{"formula": "trigonal Hf2Ni3Si4", "sg": "P-3m1, no. 164", "xc": "HSE06", "density of states N(E) averaged over approximately EF ± 0.2 eV [states/eV per atom]": 0.250}
{"formula": "rhombohedral Cs3In3P2", "sg": "R-3m, no. 166", "xc": "PBEsol", "density of states N(E) averaged over approximately EF ± 0.2 eV [states/eV per atom]": 1.104}
{"formula": "monoclinic SbTe2", "sg": "C2/m, no. 12", "case": "fixed AsTe2 cell", "xc": "WC", "density of states N(E) averaged over approximately EF ± 0.2 eV [states/eV per atom]": 0.444}
{"formula": "monteponite (CdO)", "case": "+2% biaxial strain parallel to (110), zero out-of-plane strain", "xc": "r2SCAN-L", "density of states N(E) averaged over approximately EF ± 0.2 eV [states/eV per atom]": 0.232, "average electron speed at the Fermi level [10⁵ m/s]": 1.961, "strain energy Es [meV per atom]": 9.378, "⟨σ∥⟩ (tension positive) [GPa]": 5.660}